Computed values

Within r2SCAN, sulfur-site tellurium (Te_S) (next to 1 Cu, 1 Mn and 2 Zr) in CuMnZrS4 in Imma (on 1 of 16 sublattice sites) is found to have a lattice constant a of 7.335 angstrom, a b of 7.359 angstrom, a c lattice constant of 10.23 angstrom, an average distance from the dopant site to its 4 nearest neighbors of 2.758 angstrom and a lattice volume change on a per-atom basis of 2.667 %.

A neutral vacant arsenic site (Va_As) (site 3 of 8) in ordered Ga0.375Al0.625As in Pm (supercell size: 32 atoms) was studied in r2SCAN, where its average nearest-neighbor outward relaxation at the defect site equals -0.175 angstrom and its largest displacement of a host atom equals 0.533 angstrom.

BeZnTeS in Cm was studied in PBEsol, where its one-third of the trace of the high-frequency dielectric tensor equals 7.199 and its zero-frequency electronic refractive index (directional average) equals 2.683.

A neutral vacant zirconium site (Va_Zr) (site 1 of 3) in HfZr3NbN5 in R3m (supercell size: 30 atoms) was studied in r²SCAN+D3(BJ)-ATM, where its DOS near EF (about ±0.4 eV) equals 0.314 states/eV per atom.

the (110) IrInO4 surface in I41md (film 4.6 angstroms in thickness) was studied in r2SCAN, where its specific surface energy equals 1.33 J/m².

Within r2SCAN, the (11-20) surface of La2CoMnO6 in R-3 (10.9 Å film) is found to have an average nearest-neighbor distance of 1.986 angstrom, a z_max − z_min of the slab's atomic positions of 10.20 angstrom and a closest atom–atom distance of 1.813 angstrom.

Within HSE12s, Ti2CSn in C2/m is found to have an average volume per atom of 14.8 Å³ per atom.

Within PBEsol, ordered In0.25Al0.75As0.75Sb0.25 in Cm is found to have a harmonic average of the effective mass of holes over crystal directions of 0.161 m0, a Hill-averaged shear modulus GH of 32.96 GPa, a VRH-averaged elastic modulus E of 84.13 GPa, a ν (Hill average) of 0.276 and a Vickers hardness predicted by an empirical model of 4.977 GPa.